Compound	Symmetry	Case	Method	Remark	Result
monoclinic ZrO<sub>2</sub>	P2<sub>1</sub>/c	Cl–C defect pair (Cl<sub>O</sub>–C<sub>O</sub>), charge -2, spin 1/2, on the O site with 4 Zr at a mean 2.21 Å and the O site with 3 Zr at a mean 2.09 Å, about C1 symmetry, nucleus: O with 4 Zr at 2.11 to 2.31 Å, 2.11 Å from the atom with the most spin	r2SCAN on HSE06 geometries	in a test radical the isotropic part was over 25% off the all-electron value	¹⁷O isotropic hyperfine coupling constant -2.76 MHz; anisotropic ¹⁷O hyperfine coupling constant b (A∥ = a + 2b) -6.16 MHz
monoclinic HfO<sub>2</sub>	P2<sub>1</sub>/c	Ca-on-Hf substitution, charge -1, spin 1/2, about C1 symmetry, nucleus: O with 2 Hf at 1.96 to 2.04 Å and 1 Ca at 2.20 Å, 2.93 Å from the atom with the most spin	r2SCAN on HSE06 geometries	this charge is never the stable one; in a test radical the isotropic part was over 25% off the all-electron value	¹⁷O isotropic hyperfine coupling constant -6.09 MHz; anisotropic ¹⁷O hyperfine coupling constant b (A∥ = a + 2b) -5.04 MHz
alpha-Al<sub>2</sub>O<sub>3</sub>	-	Zn–N defect pair (Zn<sub>Al</sub>–N<sub>O</sub>), charge 0, spin 1, about C1 symmetry, nucleus: O with 4 Al at 1.85 to 2.03 Å, 2.7 Å from the atom with the most spin	hybrid DFT (HSE06)	-	¹⁷O isotropic hyperfine coupling constant -5.60 MHz; anisotropic ¹⁷O hyperfine coupling constant b (A∥ = a + 2b) -3.79 MHz; nuclear quadrupole coupling constant of ¹⁷O 2.21 MHz; EFG asymmetry parameter η 0.65; spin density integrated over the atom's Voronoi cell 0.040 electrons; N<sub>s</sub>↑ − N<sub>s</sub>↓ in the atom's PAW sphere 0.002 electrons
HfZrO<sub>4</sub> (hafnium zirconium oxide)	Pc	Ga–Al defect pair (Ga<sub>Hf</sub>–Al<sub>Zr</sub>), polar orthorhombic phase, Hf and Zr in alternate (001) planes, charge -1, spin 1/2, about C1 symmetry, nucleus: O with 1 Al at 1.95 Å and 1 Zr at 2.42 Å, with the most spin	r2SCAN on HSE06 geometries	this charge is never the stable one; in a test radical the isotropic part was over 25% off the all-electron value	¹⁷O isotropic hyperfine coupling constant -102 MHz; anisotropic ¹⁷O hyperfine coupling constant b (A∥ = a + 2b) -122 MHz
beta-Ga2O3	C2/m	Be on Ga's site next to F on O's site, charge +1, spin 1/2, on the Ga site with 4 O at a mean 1.84 Å and the O site with 3 Ga at a mean 1.91 Å, about C1 symmetry, nucleus: O with 3 Ga at 1.87 to 1.99 Å, 2.43 Å from the atom with the most spin	PBEsol on HSE06 geometries	-	¹⁷O isotropic hyperfine coupling constant -30.5 MHz; anisotropic ¹⁷O hyperfine coupling constant b (A∥ = a + 2b) -40.0 MHz; nuclear quadrupole coupling constant of ¹⁷O 1.03 MHz; spin density integrated over the atom's Voronoi cell 0.251 electrons